First-principles data

At the r2SCAN+U level, ZnMnGe2O6 [No. 15] (element: O, face: (1 1 0)) shows a surface oxygen vacancy formation energy of 3.24 eV.
At the r2SCAN+rVV10 level, the (11-1) surface of Na2Zn2Se3 [C2/c] shows a specific surface energy of 0.47 J/m².
At the DFT-r2SCAN level, MgZr2 [No. 166] shows a G of 45 GPa and a Young's modulus of elasticity of 112 GPa.
At the DFT-r2SCAN level, the (100) surface of C15 LaMg2 [Fd-3m] shows an electron work function of 3.18 eV.
According to HSE06+D3, In5SnSb3Te [No. 1] has a volume of 33.9 Å^3/atom.
At the DFT-r2SCAN level, Ta4C5 [No. 87] shows a ΔE_f of -0.23 eV/atom.
At the HSE06+D3 level, MoSe2 [P63/mmc] shows a calculated minimum direct band gap of 2.06 eV, a calculated band gap with SOC of 1.20 eV, a calculated density of 7.38 g/cm³ and an E_hull (compound itself excluded from the hull) of 13 meV atom⁻¹. When it is measured, the smallest direct gap is 1.6 eV (2H), the band gap is 1.1 eV (2H, indirect, bulk) and the density is 6.9 g/cm³ (2H).
At the DFT-r2SCAN level, Ba2Hf3O8 [No. 12] shows a volume of 16.4 Å^3/atom.
At the DFT-r2SCAN level, Ba4Sr2B36NH [No. 8] (NSP calculation) shows a volume of 10.8 Å^3/atom.
According to DFT-HSE06, Sr3TaO6 [No. 14] has a calculated minimum direct band gap of 0.33 eV.
At the the study of a defect (r2SCAN, against HSE06's band edges) level, interstitial Ni in SnTaO3 [C2] shows a defect formation energy (DFE) with E_F at the center of the band gap, under defect-favoring growth conditions of -0.29 eV and an energy to form the interstitial from its elemental reservoir at a mid-gap Fermi level of -0.71 eV.
According to DFT-r2SCAN, BiThTe(111) [No. 129] has an electron work function of 3.39 eV.